DFT results

Within EAM (force field), TiTaMoAl [F4̄3m, No. 216] is found to have a bulk modulus of 135 GPa.
TaNbN2 [P-6] was studied in PBEsol, where its bulk modulus equals 317 GPa.
MgCl2 [Pnnm] was studied in PBEsol, where its bulk modulus equals 37 GPa.
MgZn₂O₃ [P6₃mc, No. 186] was studied in PBEsol, where its bulk modulus equals 136 GPa.
Within PBE, Pd₂Si [Fm3̄m, No. 225] is found to have a bulk modulus of 159 GPa.
hcp Hf [P6₃/mmc, No. 194] was studied in MACE-MPA-0 (machine-learned potential), where its bulk modulus equals 119 GPa. Experiment gives it a bulk modulus of 109 GPa (300 K).
W₃Re [Immm, No. 71] was studied in EAM (force field), where its bulk modulus equals 366 GPa.
Within GFN1-xTB (tight binding), rock-salt InN [Fm-3m] is found to have a bulk modulus of 125 GPa. As measured, InN (Fm-3m) has a bulk modulus of 163 GPa (rock-salt, high-pressure phase, zero-pressure value, energy-dispersive XRD).
Within PET-OMAD-S (machine-learned potential), Al₃PAs₂ [P3m1, No. 156] (on the lattice of Ga3PAs2) is found to have a bulk modulus of 76 GPa.
Mn₂Ni₂N [Cmmm, No. 65] was studied in MACE-MPA-0 (machine-learned potential), where its bulk modulus equals 161 GPa.
TiSi [Cmmm, No. 65] was studied in PET-MAD-S 1.6 (machine-learned potential), where its bulk modulus equals 133 GPa.
Within PET-OMat-S (machine-learned potential), Ga₂BAs₂Sb [Cm, No. 8] is found to have a bulk modulus of 68 GPa.
Ga₆P₂AsSb₃ [Pmm2, No. 25] was studied in r2SCAN, where its bulk modulus equals 65 GPa.
Within MACE-MPA-0 (machine-learned potential), LaAgV₂O₆ [P4/mmm, No. 123] is found to have a bulk modulus of 183 GPa.
Within GFN1-xTB (tight binding), Ga₆N₅P [P3m1, No. 156] is found to have a bulk modulus of 85 GPa.
Ga3Se2S [Cm] was studied in PET-OMat-S+D3(BJ) (machine-learned potential), where its bulk modulus equals 32 GPa.